DFT results

compound	system	method	remark	energy of the Γ valley above the CBM (undoped) [eV]	change from undoped to doped in the band-edge-referenced energy of the conduction valley at k = 0 [eV]	energy of the conduction-band valley at fractional position 0.94 along the Γ→M line relative to the conduction-band minimum, undoped host [eV]	shift on doping of the conduction valley located 0.94 of the way from Γ to M relative to the conduction band minimum [eV]
GaAlAs2 (P-4m2) with C on 12.5% of the Al sites (1.4×10²¹ cm⁻³)	ordered alloy, periodic array of neutral dopants, at the undoped r2SCAN lattice, no spin-orbit coupling	TASK on r²SCAN geometries	not checked against measurements	0.159	0.333	0.352	0.036